Computed values

ZrO2 with an amorphous structure, reaction Zr-O + NH3 → Zr-NH2 + H-O of one molecule with one Zr-O bond, for one 2.02 Å Zr–O linkage taken as typical, its attacked Zr starting with 7 bonds to O and its outgoing O with 3 to Zr at 107° and 145° to the linkage, once the molecule has reacted by r2SCAN+rVV10 (remark: a learned potential made the glass; other bonds change too; the attacked bond doesn't fully break) -> q_Bader(attacked Zr) 2.63 e, net Bader charge on the departing O -1.28 e, net atomic charge of the molecule's N from Bader analysis -1.40 e, Bader charge of the transferred hydrogen 0.64 e